Simulation summary

We ran PBE+rVV10L on the (001) surface of rock-salt ZrN in Fm-3m (6.8 Å film) (remark: doubtful: it includes the strain energy of another functional's geometry) and found that its surface energy is 1.66 J/m².
We ran PBEsol on the (010) face of ordered Ta$_{0.5}$Nb$_{0.5}$B in No. 38 (film 8.2 angstroms in thickness) and found that its surface energy is 4.36 J/m².
We ran revPBE on the (10-11) surface of AuAg2 in P-3m1 (4.8 Å film) (remark: doubtful: it includes the strain energy of another functional's geometry) and found that its surface energy is 0.53 J/m².
We ran CHGNet 0.3.0 (machine-learned potential) on the (0001) face of SnPb$_3$ in No. 194 (film 8.5 angstroms in thickness) and found that its surface energy is 0.18 J/m².
We ran PBEsol on the (010) face of MnP-type palladium monogermanide (film 7.1 angstroms in thickness) and found that its surface energy is 1.37 J/m².
When the (10$\bar{1}$0) face of ordered Hf$_{0.5}$Zr$_{0.5}$C in No. 166 (film 4.7 angstroms in thickness) is calculated with PBE (remark: doubtful: it includes the strain energy of another functional's geometry), the surface energy is 3.96 J/m².
When the (110) face of zinc-blende cadmium(II) selenide (film 11.0 angstroms in thickness) is calculated with LDA (remark: doubtful: it includes the strain energy of another functional's geometry), the surface energy is 0.42 J/m².
We ran LDA on the (10$\bar{1}$0) face of Al$_2$Ti$_4$CN in No. 164 (film 13.0 angstroms in thickness) (remark: doubtful: it includes the strain energy of another functional's geometry) and found that its surface energy is 3.00 J/m².